Computed values

Ca2PdZn3Al4 (space group P-4m2, no. 115), point defect V_Al[0] (site 1 of 3), vs. pure elements, 30 atoms/cell
functional: PET-OMat-S (machine-learned potential)
formation energy: 1.3 eV